## C_i at the (113) twin boundary in TiSi$_2$ (C54), 2.79 solute atoms nm⁻², cell setting with a shortest and c longest
PBEsol + Landauer transport results
remark: the same calculation in r2SCAN missed its lab check on pure metals' clean boundaries; may not be converged
excess specific resistance relative to the clean boundary: 0.26 fΩ m²
area-specific resistance: 1.92 fΩ m²
mean reflection coefficient for electrons: 53.5 %
G/A (Landauer): 0.2790 ×10¹⁵ S/m²